Relaxed structures from a DFT study of a Ga vacancy near the interface of pseudomorphic Al0.25Ga0.75N on GaN(0001)

They can include metastable forms and reference structures, such as a clean host or a free molecule. Learned potentials proposed many of the starting structures, and made any amorphous part.

A periodic cell (Al20Ga139N160, charge +1, net moment 2 μB), relaxed in r2SCAN:
319
Lattice="12.7344 0 0 0 11.0283 0 0 0 25.7721" pbc="T T T"
N 3.178 1.805 0.644
N 4.747 4.543 0.601
N 1.605 4.552 0.642
N 0.005 7.317 0.646
N 6.363 7.321 0.65
N 6.37 1.811 0.713
N 9.552 1.813 0.666
N 12.731 1.813 0.715
N 7.955 4.571 0.699
N 11.147 4.569 0.705
N 3.176 7.322 0.685
N 9.552 7.33 0.703
N 1.591 10.072 0.719
N 4.771 10.074 0.716
N 7.959 10.083 0.71
N 11.143 10.081 0.71
Ga 1.592 0.889 1.342
Ga 4.774 0.891 1.335
Ga 7.966 0.896 1.343
Ga 11.132 0.894 1.347
Ga 3.186 3.636 1.317
Ga 9.546 3.646 1.338
Ga 0.004 3.652 1.337
Ga 6.353 3.655 1.315
Ga 1.59 6.398 1.316
Ga 4.774 6.389 1.293
Ga 7.952 6.412 1.331
Ga 11.146 6.413 1.335
Ga 12.731 9.149 1.342
Ga 6.367 9.151 1.338
Ga 3.184 9.154 1.353
Ga 9.549 9.165 1.351
N 1.593 0.898 3.288
N 4.77 0.9 3.284
N 7.959 0.901 3.292
N 11.14 0.9 3.294
N 0.003 3.659 3.283
N 3.182 3.652 3.266
N 6.358 3.662 3.27
N 9.549 3.656 3.287
N 1.588 6.406 3.268
N 4.774 6.404 3.255
N 7.956 6.416 3.282
N 11.143 6.416 3.285
N 3.182 9.164 3.296
N 6.365 9.166 3.288
N 9.55 9.172 3.297
N 12.732 9.164 3.29
Ga 0 1.82 3.929
Ga 3.183 1.819 3.93
Ga 6.364 1.823 3.921
Ga 9.549 1.821 3.937
Ga 1.594 4.574 3.926
Ga 4.771 4.576 3.921
Ga 7.953 4.577 3.921
Ga 11.142 4.578 3.926
Ga 0.001 7.328 3.931
Ga 3.185 7.323 3.918
Ga 6.361 7.328 3.922
Ga 9.548 7.333 3.93
Ga 1.59 10.086 3.931
Ga 4.775 10.089 3.929
Ga 7.956 10.09 3.933
Ga 11.142 10.089 3.935
N -0.001 1.829 5.881
N 3.182 1.829 5.88
N 6.365 1.829 5.876
N 9.55 1.828 5.886
N 1.592 4.584 5.877
N 4.772 4.584 5.874
N 7.956 4.584 5.875
N 11.142 4.584 5.879
N 0.001 7.34 5.882
N 3.183 7.338 5.873
N 6.362 7.339 5.876
N 9.55 7.341 5.882
N 1.591 10.098 5.883
N 4.774 10.099 5.881
N 7.957 10.098 5.884
N 11.142 10.098 5.886
Ga 1.591 0.909 6.522
Ga 4.775 0.91 6.52
Ga 7.955 0.91 6.521
Ga 11.142 0.91 6.524
Ga -0.001 3.667 6.523
Ga 3.183 3.667 6.522
Ga 6.365 3.667 6.52
Ga 9.548 3.668 6.521
Ga 1.593 6.422 6.522
Ga 4.773 6.422 6.52
Ga 7.956 6.422 6.518
Ga 11.142 6.423 6.522
Ga -0.001 9.18 6.524
Ga 3.183 9.178 6.519
Ga 6.365 9.179 6.52
Ga 9.549 9.18 6.524
N 1.591 0.918 8.476
N 4.774 0.919 8.474
N 7.956 0.919 8.476
N 11.142 0.919 8.478
N 0 3.676 8.479
N 3.182 3.676 8.476
N 6.365 3.676 8.476
N 9.549 3.676 8.475
N 1.592 6.432 8.476
N 4.773 6.432 8.475
N 7.957 6.432 8.473
N 11.142 6.432 8.476
N -0.001 9.189 8.478
N 3.182 9.188 8.476
N 6.365 9.189 8.474
N 9.549 9.19 8.48
Ga 0 1.837 9.117
Ga 3.183 1.838 9.114
Ga 6.365 1.837 9.115
Ga 9.549 1.838 9.113
Ga 1.592 4.596 9.117
Ga 4.773 4.596 9.116
Ga 7.958 4.596 9.114
Ga 11.141 4.595 9.115
Ga -0.001 7.352 9.114
Ga 3.183 7.351 9.116
Ga 6.365 7.352 9.111
Ga 9.549 7.35 9.113
Ga 1.591 10.11 9.116
Ga 4.775 10.11 9.114
Ga 7.955 10.11 9.114
Ga 11.143 10.11 9.116
N 0 1.845 11.075
N 3.182 1.848 11.069
N 6.365 1.844 11.072
N 9.55 1.846 11.068
N 1.593 4.605 11.075
N 4.772 4.605 11.073
N 7.959 4.605 11.071
N 11.141 4.604 11.073
N 0 7.362 11.069
N 3.182 7.361 11.075
N 6.365 7.362 11.066
N 9.55 7.358 11.07
N 1.59 10.122 11.074
N 4.776 10.121 11.072
N 7.954 10.12 11.072
N 11.145 10.12 11.074
Ga 1.594 0.931 11.714
Ga 4.772 0.931 11.713
Ga 7.958 0.93 11.711
Ga 11.14 0.93 11.711
Ga 0 3.685 11.702
Ga 3.183 3.684 11.712
Ga 6.365 3.685 11.7
Ga 9.549 3.684 11.709
Ga 1.59 6.444 11.711
Ga 4.777 6.444 11.709
Ga 7.955 6.444 11.707
Ga 11.143 6.444 11.708
Ga 0 9.2 11.71
Ga 3.183 9.203 11.702
Ga 6.364 9.2 11.71
Ga 9.549 9.2 11.696
N 9.549 9.208 13.647
N 1.624 0.959 13.68
N 4.74 0.959 13.677
N 7.986 0.956 13.674
N 11.113 0.957 13.677
N 0.001 3.693 13.657
N 3.182 3.659 13.678
N 6.365 3.692 13.652
N 9.55 3.658 13.672
N 1.561 6.469 13.677
N 4.806 6.47 13.672
N 7.926 6.47 13.669
N 11.173 6.469 13.672
N 0.002 9.176 13.675
N 3.183 9.215 13.655
N 6.362 9.177 13.674
Ga 0.002 1.855 14.294
Al 3.184 1.861 14.284
Ga 6.362 1.855 14.294
Al 9.548 1.857 14.273
Ga 1.593 4.614 14.287
Ga 4.776 4.615 14.288
Ga 7.957 4.614 14.283
Ga 11.141 4.613 14.284
Ga 3.187 7.377 14.281
Al 6.367 7.375 14.272
Ga 9.547 7.371 14.282
Al 12.732 7.374 14.269
Ga 1.592 10.134 14.294
Ga 4.775 10.137 14.296
Ga 7.957 10.128 14.285
Ga 11.139 10.127 14.283
N 3.182 1.876 16.19
N 9.548 1.861 16.17
N 4.805 4.605 16.249
N 7.928 4.602 16.241
N 11.176 4.6 16.248
N 3.186 7.425 16.243
N 6.368 7.384 16.166
N 9.549 7.411 16.242
N 12.731 7.383 16.169
N 7.988 10.116 16.245
N 11.109 10.116 16.244
N 0.006 1.897 16.265
N 6.357 1.895 16.258
N 1.564 4.607 16.261
N 1.623 10.132 16.261
N 4.743 10.136 16.262
Ga 7.96 0.946 16.847
Ga 11.132 0.945 16.842
Al -0.001 3.701 16.835
Al 6.368 3.702 16.847
Ga 9.546 3.692 16.842
Ga 1.588 6.479 16.816
Ga 4.787 6.467 16.845
Ga 7.949 6.461 16.843
Ga 11.143 6.462 16.838
Al 3.187 9.227 16.846
Ga 6.364 9.215 16.849
Al 9.546 9.213 16.838
Ga 12.733 9.217 16.842
Ga 1.611 0.96 16.878
Ga 4.757 0.964 16.887
Ga 3.193 3.704 16.86
N 6.373 3.699 18.727
N 3.186 9.235 18.741
N 9.548 9.213 18.734
N 7.989 0.964 18.807
N 11.111 0.962 18.805
N 0.007 3.705 18.757
N 9.558 3.661 18.802
N 1.56 6.511 18.796
N 4.812 6.497 18.789
N 7.922 6.48 18.802
N 11.176 6.477 18.801
N 0.003 9.19 18.805
N 6.357 9.199 18.809
N 1.652 0.994 18.867
N 4.7 1.012 18.879
N 3.177 3.71 18.853
Ga 1.587 4.664 19.311
Ga 6.371 1.884 19.418
Al 9.548 1.861 19.402
Ga 12.729 1.857 19.404
Ga 7.951 4.616 19.406
Ga 11.14 4.621 19.4
Ga 3.209 7.401 19.387
Al 6.367 7.39 19.407
Ga 9.544 7.381 19.402
Al 12.722 7.39 19.389
Ga 1.604 10.138 19.409
Ga 7.963 10.134 19.409
Ga 11.13 10.127 19.4
Ga 4.766 10.158 19.423
Al 3.169 1.957 19.512
Ga 4.813 4.644 19.477
N 9.561 1.846 21.294
N 4.966 4.665 21.336
N 3.194 7.414 21.346
N 6.382 7.414 21.292
N 12.728 7.365 21.28
N 6.384 1.892 21.374
N 12.732 1.863 21.364
N 7.985 4.587 21.361
N 11.216 4.579 21.36
N 9.561 7.394 21.36
N 1.63 10.102 21.371
N 8.002 10.111 21.367
N 11.111 10.091 21.363
N 4.727 10.158 21.384
N 3.137 2.026 21.559
Al 6.385 3.71 21.942
Ga 4.807 6.418 21.933
Ga 1.599 6.528 21.939
Ga 1.544 0.89 22.026
Ga 7.973 0.933 21.974
Ga 11.111 0.908 21.975
Ga 4.81 0.981 22.036
Al 12.667 3.598 22.007
Ga 9.561 3.67 21.972
Ga 7.945 6.448 21.953
Ga 11.145 6.44 21.967
Al 3.197 9.213 21.978
Ga 6.371 9.216 21.97
Al 9.546 9.189 21.969
Ga 12.727 9.196 21.973
N 2.74 3.249 22.262
N 3.102 3.417 23.656
N 6.391 3.636 23.843
N 8.002 0.918 23.928
N 11.107 0.913 23.926
N 9.56 3.613 23.925
N 12.726 3.642 23.853
N 1.564 6.394 23.87
N 4.804 6.425 23.901
N 7.925 6.433 23.913
N 11.174 6.427 23.916
N 6.372 9.126 23.925
N 12.73 9.107 23.92
N 3.182 9.159 23.864
N 9.551 9.171 23.86
N 1.596 0.866 23.954
N 4.765 0.89 23.964
Ga 4.791 4.546 24.387
Al 3.179 1.704 24.542
Ga 6.386 1.82 24.544
Al 9.552 1.816 24.546
Ga 1.589 4.535 24.468
Ga 7.96 4.577 24.522
Ga 11.134 4.579 24.537
Ga 3.197 7.322 24.513
Al 6.369 7.323 24.525
Ga 9.544 7.338 24.526
Al 12.726 7.312 24.528
Ga 4.785 10.057 24.546
Ga 7.965 10.086 24.534
Ga 11.134 10.076 24.537
Ga 12.724 1.797 24.555
Ga 1.585 10.041 24.552

A periodic cell (Al20Ga139N160, charge -1, net moment 2 μB), relaxed in r2SCAN:
319
Lattice="12.7344 0 0 0 11.0283 0 0 0 25.7721" pbc="T T T"
N 3.182 1.824 0.674
N 6.368 1.84 0.721
N 9.55 1.838 0.675
N 12.731 1.84 0.721
N 1.581 4.599 0.706
N 4.784 4.599 0.705
N 7.959 4.596 0.718
N 11.14 4.596 0.718
N 3.182 7.356 0.713
N 6.369 7.355 0.668
N 9.55 7.356 0.714
N 12.73 7.355 0.668
N 1.591 10.107 0.717
N 4.774 10.107 0.717
N 7.961 10.11 0.718
N 11.139 10.11 0.718
Ga 1.592 0.919 1.338
Ga 4.773 0.92 1.337
Ga 7.963 0.922 1.339
Ga 11.135 0.922 1.339
Ga -0.001 3.679 1.343
Ga 3.182 3.674 1.308
Ga 6.365 3.68 1.342
Ga 9.549 3.672 1.337
Ga 1.585 6.437 1.327
Ga 4.78 6.437 1.326
Ga 7.953 6.437 1.333
Ga 11.146 6.437 1.333
Ga 3.182 9.189 1.346
Ga 6.367 9.184 1.335
Ga 9.549 9.19 1.347
Ga 12.732 9.184 1.335
N 1.591 0.92 3.297
N 4.773 0.92 3.297
N 7.96 0.92 3.298
N 11.139 0.92 3.298
N 3.182 3.675 3.281
N 6.366 3.677 3.301
N 9.549 3.674 3.297
N 12.732 3.677 3.301
N 1.588 6.436 3.291
N 4.776 6.436 3.29
N 7.956 6.436 3.295
N 11.143 6.436 3.295
N 3.182 9.191 3.302
N 6.366 9.189 3.296
N 9.549 9.191 3.303
N 12.732 9.189 3.296
Ga 3.182 1.842 3.926
Ga 6.366 1.839 3.928
Ga 9.55 1.839 3.934
Ga 12.733 1.839 3.928
Ga 1.594 4.596 3.921
Ga 4.771 4.596 3.921
Ga 7.958 4.597 3.927
Ga 11.141 4.597 3.928
Ga -0.001 7.352 3.93
Ga 3.182 7.351 3.924
Ga 6.365 7.352 3.93
Ga 9.55 7.352 3.929
Ga 1.59 10.11 3.929
Ga 4.775 10.11 3.929
Ga 7.957 10.11 3.93
Ga 11.142 10.11 3.93
N 3.182 1.84 5.885
N 6.366 1.839 5.886
N 9.55 1.839 5.89
N 12.733 1.839 5.886
N 1.591 4.596 5.882
N 4.773 4.596 5.882
N 7.958 4.596 5.886
N 11.141 4.596 5.886
N -0.001 7.353 5.887
N 3.182 7.353 5.884
N 6.366 7.353 5.887
N 9.55 7.353 5.887
N 1.59 10.11 5.886
N 4.774 10.11 5.886
N 7.957 10.11 5.887
N 11.142 10.11 5.887
Ga 1.591 0.92 6.52
Ga 4.774 0.92 6.52
Ga 7.957 0.92 6.523
Ga 11.142 0.92 6.523
Ga -0.001 3.678 6.52
Ga 3.182 3.678 6.519
Ga 6.365 3.678 6.52
Ga 9.549 3.678 6.522
Ga 1.591 6.433 6.519
Ga 4.773 6.433 6.519
Ga 7.958 6.434 6.522
Ga 11.141 6.434 6.522
Ga -0.001 9.191 6.522
Ga 3.182 9.19 6.521
Ga 6.366 9.191 6.522
Ga 9.549 9.191 6.523
N 1.59 0.92 8.475
N 4.774 0.92 8.475
N 7.957 0.92 8.477
N 11.142 0.92 8.477
N 3.182 3.677 8.474
N 6.366 3.677 8.477
N 9.549 3.677 8.476
N 12.733 3.677 8.478
N 1.591 6.434 8.475
N 4.774 6.434 8.475
N 7.958 6.434 8.476
N 11.141 6.434 8.476
N 3.182 9.191 8.478
N 6.366 9.191 8.477
N 9.549 9.191 8.48
N 12.733 9.191 8.477
Ga -0.001 1.838 9.115
Ga 3.182 1.839 9.112
Ga 6.365 1.838 9.115
Ga 9.55 1.839 9.114
Ga 1.592 4.597 9.114
Ga 4.773 4.597 9.114
Ga 7.959 4.597 9.115
Ga 11.14 4.597 9.115
Ga -0.001 7.353 9.113
Ga 3.182 7.352 9.114
Ga 6.366 7.353 9.113
Ga 9.55 7.352 9.116
Ga 1.589 10.111 9.115
Ga 4.775 10.111 9.115
Ga 7.957 10.111 9.116
Ga 11.143 10.111 9.116
N -0.001 1.836 11.069
N 3.183 1.839 11.063
N 6.366 1.836 11.069
N 9.55 1.839 11.064
N 1.593 4.598 11.068
N 4.772 4.598 11.068
N 7.96 4.598 11.069
N 11.139 4.598 11.069
N -0.001 7.353 11.064
N 3.182 7.351 11.068
N 6.366 7.353 11.064
N 9.55 7.351 11.07
N 1.588 10.112 11.069
N 4.777 10.112 11.069
N 7.956 10.111 11.07
N 11.143 10.111 11.07
Ga 1.593 0.921 11.712
Ga 4.772 0.921 11.712
Ga 7.959 0.921 11.713
Ga 11.14 0.921 11.713
Ga -0.001 3.678 11.701
Ga 3.182 3.676 11.711
Ga 6.366 3.678 11.701
Ga 9.549 3.676 11.713
Ga 1.589 6.435 11.712
Ga 4.776 6.435 11.712
Ga 7.956 6.435 11.713
Ga 11.143 6.435 11.713
Ga -0.001 9.189 11.713
Ga 3.182 9.191 11.701
Ga 6.366 9.189 11.713
Ga 9.549 9.191 11.703
N 6.366 3.678 13.643
N 12.733 3.678 13.643
N 3.182 9.191 13.643
N 9.549 9.191 13.647
N 1.622 0.938 13.668
N 4.743 0.938 13.668
N 7.989 0.938 13.668
N 11.11 0.937 13.668
N 3.182 3.642 13.665
N 9.549 3.641 13.668
N 1.559 6.453 13.666
N 4.805 6.453 13.666
N 7.927 6.452 13.668
N 11.172 6.452 13.668
N 6.366 9.155 13.668
N 12.733 9.155 13.668
Al 3.182 1.841 14.279
Ga 6.366 1.841 14.29
Al 9.55 1.839 14.278
Ga 12.733 1.841 14.29
Ga 1.591 4.596 14.292
Ga 4.774 4.597 14.292
Ga 7.957 4.596 14.293
Ga 11.142 4.596 14.293
Al -0.001 7.353 14.28
Ga 3.183 7.354 14.293
Al 6.366 7.353 14.28
Ga 9.55 7.353 14.295
Ga 1.591 10.11 14.291
Ga 4.773 10.11 14.291
Ga 7.958 10.11 14.293
Ga 11.141 10.11 14.293
N 3.183 1.842 16.167
N 9.55 1.839 16.167
N 6.368 1.875 16.238
N 12.731 1.875 16.238
N 1.56 4.579 16.238
N 4.805 4.58 16.238
N 7.927 4.578 16.241
N 11.172 4.579 16.242
N 3.183 7.391 16.24
N 6.367 7.353 16.168
N 9.55 7.388 16.246
N 12.733 7.353 16.168
N 1.622 10.092 16.241
N 4.743 10.092 16.241
N 7.989 10.092 16.244
N 11.11 10.092 16.244
Ga 1.595 0.925 16.849
Ga 4.769 0.925 16.849
Ga 7.963 0.925 16.855
Ga 11.135 0.925 16.855
Al 0.002 3.679 16.853
Ga 3.183 3.678 16.865
Al 6.363 3.679 16.853
Ga 9.549 3.671 16.858
Ga 1.586 6.436 16.863
Ga 4.779 6.436 16.863
Ga 7.949 6.436 16.86
Ga 11.15 6.436 16.86
Ga 0 9.182 16.857
Al 3.182 9.191 16.852
Ga 6.365 9.182 16.857
Al 9.549 9.19 16.852
N 6.366 3.673 18.729
N 12.732 3.673 18.729
N 3.182 9.199 18.739
N 9.549 9.188 18.739
N 1.619 0.942 18.797
N 4.745 0.942 18.797
N 7.992 0.937 18.806
N 11.107 0.937 18.807
N 3.182 3.647 18.807
N 9.549 3.638 18.806
N 1.561 6.457 18.801
N 4.804 6.458 18.801
N 7.923 6.451 18.811
N 11.177 6.451 18.811
N -0.001 9.154 18.808
N 6.365 9.155 18.808
Al 9.55 1.841 19.413
Al 3.182 1.859 19.386
Ga 6.366 1.855 19.414
Ga 12.733 1.854 19.414
Ga 7.943 4.586 19.425
Ga 11.156 4.586 19.424
Al 0.007 7.348 19.422
Al 6.358 7.349 19.422
Ga 3.183 7.357 19.419
Ga 9.55 7.354 19.42
Ga 1.597 10.114 19.418
Ga 4.768 10.114 19.418
Ga 7.963 10.106 19.417
Ga 11.136 10.105 19.417
Ga 1.595 4.587 19.478
Ga 4.771 4.588 19.481
N 3.181 1.632 21.244
N 9.55 1.836 21.302
N 1.411 4.644 21.346
N 4.951 4.644 21.348
N 6.375 7.378 21.306
N 12.726 7.374 21.306
N 6.382 1.877 21.372
N 12.717 1.875 21.372
N 7.953 4.572 21.378
N 11.148 4.57 21.377
N 3.183 7.404 21.372
N 9.55 7.391 21.375
N 1.615 10.094 21.376
N 4.749 10.097 21.376
N 7.997 10.097 21.373
N 11.103 10.095 21.373
Ga 1.565 0.936 21.991
Ga 4.799 0.939 21.99
Ga 7.97 0.926 21.974
Ga 11.129 0.924 21.974
Al 0.002 3.687 21.972
Al 6.361 3.691 21.971
Ga 9.55 3.668 21.978
Ga 1.597 6.405 21.961
Ga 4.771 6.405 21.959
Ga 7.943 6.432 21.965
Ga 11.157 6.431 21.965
Al 3.183 9.194 21.973
Ga 6.372 9.185 21.974
Al 9.549 9.188 21.974
Ga 12.727 9.183 21.974
N 1.615 0.934 23.941
N 4.75 0.935 23.94
N 7.995 0.94 23.937
N 11.104 0.939 23.937
N 9.549 3.632 23.942
N 6.382 3.672 23.875
N 12.717 3.671 23.875
N 1.553 6.468 23.932
N 4.812 6.469 23.932
N 7.924 6.454 23.932
N 11.175 6.453 23.932
N 3.182 9.196 23.871
N 6.371 9.155 23.936
N 9.549 9.191 23.871
N 12.728 9.154 23.936
N 3.182 3.635 24.142
Al 3.182 1.804 24.536
Ga 6.371 1.848 24.536
Al 9.55 1.839 24.544
Ga 12.728 1.848 24.536
Ga 1.566 4.609 24.49
Ga 4.798 4.609 24.488
Ga 7.958 4.594 24.53
Ga 11.141 4.594 24.53
Ga 3.183 7.355 24.522
Al 6.367 7.355 24.534
Ga 9.55 7.355 24.525
Al 12.732 7.354 24.534
Ga 1.59 10.102 24.531
Ga 4.774 10.102 24.531
Ga 7.963 10.11 24.532
Ga 11.136 10.109 24.532

A periodic cell (Al20Ga139N160, charge +1), relaxed in r2SCAN:
319
Lattice="12.7344 0 0 0 11.0283 0 0 0 25.7721" pbc="T T T"
N 3.193 1.803 0.63
N 1.622 4.543 0.622
N 4.763 4.545 0.63
N 0.015 7.314 0.629
N 0.007 1.815 0.7
N 6.379 1.808 0.717
N 9.56 1.812 0.662
N 7.963 4.567 0.699
N 11.159 4.567 0.688
N 3.181 7.318 0.673
N 6.368 7.317 0.65
N 9.557 7.328 0.698
N 1.599 10.074 0.71
N 4.778 10.067 0.717
N 7.965 10.08 0.708
N 11.15 10.081 0.703
Ga 1.599 0.889 1.331
Ga 4.784 0.884 1.336
Ga 7.978 0.892 1.345
Ga 11.143 0.894 1.338
Ga 3.193 3.628 1.318
Ga 6.372 3.647 1.331
Ga 9.56 3.645 1.332
Ga 0.013 3.65 1.327
Ga 1.596 6.397 1.306
Ga 4.777 6.401 1.304
Ga 7.96 6.411 1.332
Ga 11.156 6.412 1.323
Ga 0.004 9.146 1.331
Ga 3.187 9.149 1.348
Ga 6.376 9.149 1.341
Ga 9.557 9.164 1.347
N 1.599 0.898 3.278
N 4.776 0.897 3.283
N 7.966 0.9 3.292
N 11.147 0.9 3.286
N 3.188 3.65 3.263
N 0.011 3.659 3.273
N 6.366 3.659 3.278
N 9.557 3.655 3.282
N 1.594 6.403 3.259
N 4.778 6.405 3.26
N 7.961 6.414 3.282
N 11.149 6.414 3.275
N 0.004 9.162 3.281
N 3.186 9.162 3.292
N 6.372 9.165 3.289
N 9.556 9.171 3.293
Ga 0.006 1.82 3.924
Ga 3.188 1.816 3.93
Ga 6.37 1.819 3.926
Ga 9.557 1.82 3.935
Ga 1.599 4.574 3.924
Ga 4.777 4.575 3.923
Ga 7.963 4.577 3.924
Ga 11.149 4.578 3.922
Ga 0.006 7.327 3.925
Ga 3.186 7.323 3.919
Ga 6.367 7.327 3.926
Ga 9.556 7.332 3.927
Ga 1.594 10.086 3.926
Ga 4.779 10.085 3.929
Ga 7.963 10.088 3.934
Ga 11.149 10.088 3.93
N 0.003 1.829 5.876
N 3.185 1.828 5.878
N 6.368 1.828 5.878
N 9.553 1.828 5.884
N 1.595 4.583 5.873
N 4.775 4.583 5.874
N 7.96 4.583 5.876
N 11.146 4.584 5.875
N 0.004 7.339 5.876
N 3.184 7.338 5.872
N 6.365 7.339 5.878
N 9.553 7.34 5.879
N 1.593 10.099 5.878
N 4.776 10.098 5.88
N 7.96 10.098 5.884
N 11.146 10.098 5.881
Ga 1.593 0.909 6.522
Ga 4.777 0.909 6.522
Ga 7.959 0.91 6.524
Ga 11.146 0.91 6.523
Ga 0.002 3.667 6.522
Ga 3.185 3.666 6.523
Ga 6.368 3.666 6.522
Ga 9.553 3.668 6.521
Ga 1.594 6.422 6.522
Ga 4.774 6.422 6.522
Ga 7.959 6.422 6.52
Ga 11.145 6.423 6.521
Ga 0.002 9.179 6.522
Ga 3.184 9.178 6.52
Ga 6.367 9.179 6.522
Ga 9.553 9.18 6.524
N 1.59 0.919 8.475
N 4.773 0.919 8.475
N 7.956 0.92 8.477
N 11.143 0.919 8.476
N -0.001 3.676 8.477
N 3.182 3.676 8.475
N 6.364 3.676 8.477
N 9.549 3.677 8.475
N 1.591 6.432 8.475
N 4.772 6.432 8.475
N 7.957 6.433 8.474
N 11.142 6.433 8.474
N -0.001 9.19 8.475
N 3.182 9.189 8.476
N 6.364 9.19 8.476
N 9.55 9.19 8.479
Ga -0.001 1.838 9.118
Ga 3.182 1.839 9.116
Ga 6.364 1.838 9.118
Ga 9.549 1.839 9.115
Ga 1.591 4.596 9.118
Ga 4.772 4.596 9.118
Ga 7.957 4.596 9.117
Ga 11.14 4.596 9.117
Ga -0.001 7.353 9.114
Ga 3.182 7.352 9.118
Ga 6.364 7.353 9.114
Ga 9.549 7.351 9.115
Ga 1.59 10.111 9.118
Ga 4.774 10.111 9.117
Ga 7.955 10.111 9.117
Ga 11.143 10.111 9.117
N 3.179 1.849 11.07
N 6.361 1.846 11.075
N 9.547 1.848 11.07
N 12.732 1.846 11.075
N 1.59 4.607 11.075
N 4.768 4.606 11.074
N 7.955 4.605 11.073
N 11.137 4.606 11.073
N 3.179 7.362 11.075
N 6.361 7.363 11.068
N 9.546 7.359 11.072
N 12.731 7.364 11.068
N 1.587 10.124 11.076
N 4.772 10.123 11.075
N 7.951 10.121 11.073
N 11.142 10.122 11.074
Ga 1.59 0.934 11.72
Ga 4.767 0.933 11.719
Ga 7.954 0.932 11.714
Ga 11.139 0.933 11.715
Ga 3.179 3.686 11.716
Ga 6.36 3.687 11.706
Ga 9.546 3.686 11.713
Ga 12.73 3.687 11.705
Ga 1.586 6.446 11.714
Ga 4.771 6.444 11.715
Ga 7.952 6.445 11.711
Ga 11.14 6.445 11.711
Ga 3.179 9.204 11.707
Ga 6.36 9.201 11.714
Ga 9.546 9.202 11.699
Ga 12.732 9.201 11.713
N 9.543 9.211 13.648
N 1.619 0.963 13.686
N 4.732 0.962 13.683
N 7.98 0.958 13.677
N 11.109 0.96 13.68
N 3.175 3.662 13.679
N 6.355 3.695 13.657
N 9.543 3.661 13.675
N 12.729 3.695 13.656
N 1.554 6.472 13.676
N 4.798 6.469 13.678
N 7.918 6.471 13.672
N 11.167 6.471 13.674
N 3.177 9.215 13.659
N 6.355 9.178 13.677
N 12.731 9.179 13.677
Al 3.177 1.868 14.295
Ga 6.356 1.858 14.299
Al 9.543 1.859 14.276
Ga 12.732 1.862 14.303
Ga 1.585 4.617 14.293
Ga 4.763 4.615 14.299
Ga 7.949 4.616 14.287
Ga 11.137 4.615 14.29
Ga 3.176 7.376 14.291
Al 6.358 7.375 14.276
Ga 9.542 7.373 14.284
Al 12.728 7.376 14.274
Ga 1.587 10.138 14.298
Ga 4.767 10.138 14.3
Ga 7.951 10.13 14.287
Ga 11.135 10.131 14.286
N 3.174 1.889 16.203
N 9.541 1.863 16.173
N 7.914 4.603 16.246
N 3.174 7.423 16.25
N 6.356 7.383 16.172
N 9.539 7.415 16.242
N 12.725 7.386 16.171
N 7.98 10.118 16.247
N 11.103 10.121 16.247
N 0.001 1.907 16.274
N 6.35 1.897 16.263
N 1.551 4.612 16.253
N 4.786 4.603 16.263
N 11.168 4.603 16.253
N 1.617 10.137 16.265
N 4.734 10.137 16.267
Ga 7.954 0.948 16.848
Ga 11.129 0.951 16.846
Ga 9.538 3.696 16.841
Ga 1.575 6.468 16.846
Ga 7.94 6.463 16.843
Ga 11.137 6.468 16.838
Al 3.176 9.224 16.849
Al 9.541 9.217 16.839
Ga 12.727 9.219 16.843
Ga 1.605 0.966 16.882
Ga 4.747 0.967 16.886
Al 0 3.717 16.863
Ga 3.158 3.721 16.896
Al 6.352 3.704 16.852
Ga 4.772 6.465 16.851
Ga 6.356 9.214 16.85
N 6.35 3.699 18.739
N 3.177 9.232 18.744
N 9.543 9.22 18.735
N 7.981 0.964 18.81
N 11.108 0.971 18.809
N 9.536 3.663 18.801
N 12.733 3.725 18.77
N 1.54 6.509 18.799
N 4.798 6.487 18.802
N 7.911 6.48 18.803
N 11.161 6.487 18.797
N 6.35 9.192 18.812
N 12.731 9.203 18.806
N 1.65 1.002 18.877
N 4.696 1.008 18.883
N 3.131 3.729 18.884
Ga 6.365 1.878 19.417
Al 9.542 1.864 19.399
Ga 12.727 1.882 19.399
Ga 7.936 4.616 19.402
Ga 11.122 4.629 19.388
Ga 3.179 7.392 19.391
Al 6.352 7.381 19.404
Ga 9.534 7.386 19.398
Al 12.713 7.4 19.388
Ga 1.598 10.146 19.407
Ga 4.756 10.148 19.417
Ga 7.956 10.131 19.406
Ga 11.127 10.136 19.402
Al 3.169 1.969 19.494
Ga 4.771 4.631 19.459
Ga 1.54 4.691 19.548
N 9.557 1.847 21.293
N 6.357 7.375 21.294
N 12.715 7.38 21.276
N 0.02 1.91 21.366
N 6.377 1.874 21.379
N 4.919 4.618 21.353
N 7.945 4.581 21.362
N 11.153 4.599 21.351
N 3.157 7.379 21.351
N 9.537 7.404 21.358
N 1.638 10.13 21.373
N 4.722 10.116 21.38
N 7.991 10.1 21.367
N 11.113 10.108 21.365
N 3.215 2.062 21.571
Ga 1.552 6.336 21.836
Al 12.679 3.699 21.934
Ga 4.763 6.413 21.936
Ga 11.133 6.46 21.949
Ga 1.541 0.915 22.032
Ga 4.837 0.911 22.041
Ga 7.98 0.922 21.971
Ga 11.128 0.93 21.967
Al 6.383 3.681 21.954
Ga 9.543 3.674 21.963
Ga 7.939 6.442 21.954
Ga -0.001 9.189 21.962
Al 3.175 9.177 21.971
Ga 6.368 9.187 21.966
Al 9.549 9.197 21.964
N 3.09 3.325 22.214
N 3.193 3.362 23.588
N 0.019 3.652 23.811
N 1.566 6.388 23.834
N 8.012 0.915 23.927
N 11.12 0.921 23.92
N 6.384 3.628 23.852
N 9.564 3.612 23.92
N 4.804 6.419 23.903
N 7.928 6.427 23.915
N 11.176 6.431 23.905
N 0.003 9.114 23.914
N 6.382 9.113 23.921
N 3.186 9.153 23.86
N 9.558 9.173 23.857
N 1.611 0.877 23.951
N 4.794 0.857 23.965
Ga 1.583 4.568 24.449
Al 3.213 1.672 24.531
Al 9.562 1.816 24.541
Ga 12.733 1.816 24.535
Ga 4.845 4.581 24.458
Ga 7.974 4.575 24.525
Ga 11.147 4.582 24.515
Al 0.005 7.311 24.5
Ga 3.177 7.314 24.492
Al 6.377 7.32 24.527
Ga 9.552 7.339 24.521
Ga 1.59 10.04 24.543
Ga 4.792 10.029 24.549
Ga 7.972 10.081 24.532
Ga 11.145 10.081 24.527
Ga 6.399 1.805 24.551
